Calculated properties

SevenNet-0 (machine-learned potential) gives monoclinic Sn2Pd3Ag3 [No. 6] a formation energy of -0.3 eV/atom.